- amorphous SiO2 between Mo(110) electrodes with 1.8 more O per nm², Mo atom (bonded to 1 O at 2.31 Å, 10 Mo at 2.56 to 3.30 Å and 1 Si at 2.80 Å; 3.9 Å from the defect's centre; 0.3 Å outside the electrode's outer plane) at Cl on O's site (2.0 Å into the amorphous SiO2 from the electrode's outer plane) in a stack: PBEsol ΔSCF on r2SCAN geometries (remark: atoms' shifts narrowly missed their lab check; one small model of the interface; the stack has a lower, rebuilt form; includes a wider rearrangement of the stack; atoms move off their sites) Mo 3d BE shift vs. the same atom without the defect 0.14 eV, initial-state part of the defect-induced Mo 3d BE shift (same atom, with vs. without the defect) 0.12 eV, ΔE_B^final(Mo 3d), screening term only, vs. the same atom without the defect 0.02 eV
- Al2O3 (amorphous) on MoS2 (monolayer), Mo atom (bonded to 6 S at 2.39 Å; 3.1 Å into the monolayer MoS2 from the interface) in a stack: HSE06 ΔSCF on HSE06+D3(BJ) geometries (remark: atoms' shifts narrowly missed their lab check; one small model of the interface) core-level Mo 3d binding-energy shift (relative to the mean line inside the monolayer MoS2) 0.01 eV
- 2H-MoS2 in P63/mmc, N on S's site, 2H polytype, at the measured lattice, charge -1, atom: Mo with 1 N at 2.02 Å and 5 S at 2.41 to 2.42 Å, 2.0 Å from the defect: PBEsol ΔSCF on r2SCAN geometries (remark: such values missed their lab check, which had only other elements) Mo 3d core-level shift relative to the perfect crystal -0.37 eV
- 2H-WSe2 in P63/mmc, #194, Mo_W–V_Se center, 2H polytype, at the measured lattice, charge 0, atom: Mo with 5 Se at 2.49 to 2.53 Å and 2 W at 3.09 Å, part of the defect: r2SCAN ΔSCF (remark: such values missed their lab check, which had only other elements) ΔE_B(Mo 3d) relative to Mo_W (q = 0) 0.00 eV, initial-state contribution to the Mo 3d core-level shift relative to substitutional Mo on the W site in charge state 0 0.05 eV, final-state relaxation contribution to the Mo 3d BE shift (reference: Mo on the W sublattice at charge 0) -0.05 eV